Simulation summary

We ran r²SCAN on the point defect Pᵢ in c-indium oxide (charge state +5) (remark: rough, as an atom is too loosely held to be harmonic) and found that its k_stretch(P–O) for the nearest O is 33.1 eV/Å², its bond-stretching force constant between phosphorus and its 2nd closest oxygen atom is 30.1 eV/Å² and its P–O stretching force constant for the 3rd to 4th nearest O atoms is 28.0 eV/Å².